[r2SCAN meta-GGA] ZrNbCN (P3m1, No. 156), Pb substituting for Zr (site 3 of 3), 1 in 12: ΔE_sub = 6.79 eV
[r2SCAN+rVV10] FePt2Ga (I4/mmm): electronic density of states near the Fermi level (within about 0.4 eV) = 0.445 states/eV per atom, spin polarisation of the electronic states near the Fermi level = -53.29 %, highest spin magnetic moment among all atomic sites = 3.242 Bohr magnetons
[RS-DDH] Ag3AsS4 (Pmn21, No. 31), Se substituting for Ag (site 2 of 2), 1 in 12: theoretical widest gap in the density of states around E_F = 1.139 eV, theoretical energy gap between occupied and unoccupied states = 1.139 eV, total magnetization of the cell = 1 Bohr magnetons, highest spin magnetic moment among all atomic sites = 0.294 Bohr magnetons
[HSE06 hybrid DFT] (10-11) Mo3N2 surface (R-3c, No. 167), 6.2 Å film: electronic density of states near the Fermi level (within about 0.2 eV) = 0.451 states/eV per atom